First-principles data

Calculations on a Ba self-interstitial (Baᵢ) in Ba₂Y₂O₅ (space group C2/m) with HSE06 yield a trap level Et − Ev (1+/2+) of 3.75 eV and a trap depth Ec − Et (1+/2+) of 0.60 eV.